Y3Li4SbS8 in R-3m, no. 166 by DFT (r2SCAN) => yttrium electric field gradient (Vzz) 1.08 ×10²¹ V/m², asymmetry parameter of the electric field gradient at Y 0.39, antimony electric field gradient (Vzz) -1.13 ×10²¹ V/m², asymmetry parameter of the electric field gradient at Sb 0.00, magnitude of the Sb quadrupole coupling constant 14.8 MHz, highest Sb NQR frequency 4.44 MHz
Ag2SnCl6 in R-3 by r2SCAN+rVV10 => m*_DOS (electrons) 0.65 m0, effective DOS Nc (T = 300 K) 1.3e+19 cm^-3, energy distance from the lowest conduction band to the next 1.95 eV, hole mass 9.7 m0, hole density-of-states effective mass 18 m0, effective density of states in the valence band at 300 K 1.9e+21 cm^-3
KAs4O6Br in P6/mmm, no. 191 by r2SCAN+rVV10 shifted to the HSE06 gap => zero-frequency electronic refractive index 1.95, high-frequency dielectric constant 3.81, refractive index at 589 nm 2.01, birefringence Δn at long wavelengths 0.150, birefringence value (Δn) at λ = 589 nm 0.170, Abbe number Vd 24
CuMg2Ca8 in C2/m, no. 12 by DFT (r2SCAN) => magnitude of the Cu quadrupole coupling constant 25.1 MHz, highest Cu NQR frequency 13.1 MHz